First-principles data

According to r²SCAN+D4, AlBNP (Pmm2) ((010) in-plane biaxial strain of -3%) has a calculated band gap of 0.00 eV.

At the MACE-MPA-0 (machine-learned potential) level, AuTi3N2 (P63/mmc) shows an elastic constant C44 of 51.41 GPa, a Poisson's ratio (Hill average) of 0.319, a longitudinal speed of sound in a polycrystal of 5.710 km/s, a transverse speed of sound in a polycrystal of 2.947 km/s and an elastic Debye temperature of 425.7 K.